Simulation summary

PBEsol run on Sr2Pd3InSn4 [P-4m2], neutral In interstitial, calculated in a cell of 30 atoms finished: electronic DOS in a window of about ±0.4 eV centered on the Fermi energy = 0.362 states/eV per atom
PBEsol run on Pt2NiAgAl6(11-20) slab [P3m1], film 8.4 angstroms in thickness finished: electronic DOS in a window of about ±0.2 eV centered on the Fermi energy = 0.338 states/eV per atom
PBEsol run on MnPtGe [P-6m2], (11-20) surface, 4.2 Å film finished: total magnetic moment per atom = 1.30 μ_B/atom
MACE-MPA-0 (machine-learned potential) run on layered LiRhO2(11-20) slab, film 9.1 angstroms in thickness finished: E_surf = 1.48 J/m^2
LDA run on Cd5ZnS5Se [R3], S-site Br (site 3 of 3), substituted fraction x = 1/10 (remark: doubtful: it includes the strain energy of another functional's geometry) finished: energy of substitution = 0.98 eV
PBEsol run on KVCl6 [Imm2] finished: average volume per atom = 27.5 Å^3/atom
r²SCAN run on CuCd2InSe4(010) slab [Cm], film 6.3 angstroms in thickness finished: mean nearest-neighbour distance = 2.484 Å, film thickness t from the outermost nuclear positions = 4.741 Å, shortest nearest-neighbor distance = 2.369 Å
PBEsol run on Ti2Mn3Si [P6_3/mmc] finished: formation enthalpy = -0.56 eV atom⁻¹
LDA run on TiW(010) slab [Cmme], film 9.1 angstroms in thickness finished: electronic DOS in a window of about ±0.2 eV centered on the Fermi energy = 1.466 states/eV per atom
PET-MAD-S 1.6+D3(BJ) (machine-learned potential) run on ZnAs2 [P2_1/c], Zn-site Pt (site 2 of 2), substituted fraction x = 1/8 finished: energy of substitution = 0.68 eV
SOGGA run on CaNbRh [P4/nmm], Ca-site Ba, substituted fraction x = 1/8 finished: energy of substitution = 0.70 eV
r2SCAN+SOC run on ThSi2-type YSi2(110) slab, film 13.8 angstroms in thickness finished: work function Φ = 3.92 eV; vs experimental value: YSi2 (phase not stated): work function 3.2 eV (thermionic emission)